At the HSE06 with spin-orbit coupling where it matters, over all directions level, ScSbSe3 in I4/m (carriers: electrons) shows a me* of 0.54 m_e.
At the HSE06 with spin-orbit coupling where it matters level, monoclinic AuPbF5 in C2/c shows a me* of 1.27 m_e.
According to HSE06 with spin-orbit coupling where it matters, KBiSe2 in R-3m has a me* of 0.24 m_e.
At the HSE06 without spin-orbit coupling, over all directions level, orthorhombic ordered Sb2Te0.5S2.5 in Pmn21 (carriers: electrons) shows a me* of 0.48 m_e.
At the r²SCAN+rVV10, without spin-orbit coupling, over all directions level, Sr3Sn2O5S2 in I4/mmm shows a me* of 0.27 m_e.
At the HSE06 with spin-orbit coupling where it matters, over all directions level, Cd3Te2S in Cmc21 shows a me* of 0.12 m_e.
According to HSE06 with spin-orbit coupling where it matters, over all directions, orthorhombic Be3SiAs2Se2 in Pmc21 has a me* of 0.32 m_e.
According to HSE06 with spin-orbit coupling where it matters, over all directions, rhombohedral AlBe3RuB in R3m has a me* of 0.27 m_e.
According to HSE06 without spin-orbit coupling, over all directions, PtGeS in P213 (carriers: electrons) has a me* of 1.63 m_e.
At the HSE06 with spin-orbit coupling where it matters level, orthorhombic MgGa2O4 (magnesium gallium oxide) in Imma shows a me* of 0.31 m_e.
According to r²SCAN+rVV10, without spin-orbit coupling, over all directions, rhombohedral ordered CoSb2.25As0.75 in R3 has a me* of 0.90 m_e.
At the r²SCAN, without spin-orbit coupling, over all directions level, hexagonal Hf3Ba3Si2O13 in P-62m shows a me* of 1.42 m_e.
When In2O3 (Ia-3) is measured, the electron mass is 0.3 m_e (density-of-states). At the HSE06 with spin-orbit coupling where it matters level, cubic indium sesquioxide (carriers: electrons) shows a me* of 0.23 m_e.
According to HSE06 with spin-orbit coupling where it matters, over all directions, IrBe4Al in F-43m has a me* of 0.20 m_e.
At the HSE06 with spin-orbit coupling where it matters, over all directions level, Hg3V2O6 in P-1 (carriers: electrons) shows a me* of 0.62 m_e.
According to HSE06 with spin-orbit coupling where it matters, over all directions, tetragonal SnCaLi2S4 in I-42m has a me* of 0.55 m_e.
According to HSE06 with spin-orbit coupling where it matters, over all directions, orthorhombic ScAsSe2S in Pnma has a me* of 0.65 m_e.
At the HSE06 with spin-orbit coupling where it matters, over all directions level, InAs7Se12 in Pmc21 (carriers: electrons) shows a me* of 0.37 m_e.
According to r2SCAN, Zn3Se2Cl2 in P-4m2 has a me* of 0.29 m_e.
At the HSE06 with spin-orbit coupling where it matters level, olivine InLiGeO4 (carriers: electrons) shows a me* of 0.35 m_e.
At the r²SCAN+rVV10, without spin-orbit coupling level, cubic KCsS in F-43m shows a me* of 0.35 m_e.
According to HSE06 with spin-orbit coupling where it matters, over all directions, trigonal YLi2NaP2 in P-3m1 has a me* of 0.48 m_e.
According to r²SCAN, without spin-orbit coupling, over all directions, orthorhombic ZnAg2SiO4 in C2221 has a me* of 0.39 m_e.
According to r²SCAN, without spin-orbit coupling, over all directions, orthorhombic Na2GeS3 in Aea2 has a me* of 0.72 m_e.
At the HSE06 with spin-orbit coupling where it matters, over all directions level, hexagonal ScAsSe3 in P63/m (carriers: electrons) shows a me* of 0.52 m_e.
According to HSE06 with spin-orbit coupling where it matters, over all directions, monoclinic ZrSe2S in P21/m (carriers: electrons) has a me* of 0.30 m_e.
At the HSE06 with spin-orbit coupling where it matters, over all directions level, rhombohedral Ga4ZnP4S in R3m shows a me* of 0.39 m_e.
At the HSE06 with spin-orbit coupling where it matters level, Mg2HgTe3 in P3m1 (carriers: both) shows a me* of 0.12 m_e.
At the HSE06 with spin-orbit coupling where it matters, over all directions level, hexagonal BaNaP in P-62m shows a me* of 0.39 m_e.
According to HSE06 with spin-orbit coupling where it matters, over all directions, rhombohedral Ga4ZnON4 in R3m has a me* of 0.22 m_e.
At the r²SCAN, without spin-orbit coupling, over all directions level, cubic GeTe3O8 in Ia-3 shows a me* of 1.33 m_e.
At the r²SCAN, without spin-orbit coupling, over all directions level, orthorhombic SnICl in Pnma shows a me* of 0.66 m_e.